Simulation summary

| Compound | Symmetry | Case | Method | Valence band maximum below the vacuum level [eV] |
|---|---|---|---|---|
| Ge$_{2}$Sb$_{2}$Te$_{5}$ (GST225) | Cm | (010)-oriented surface, d$_{slab}$ = 6.0 Å | vdW-DF-cx | 4.4 |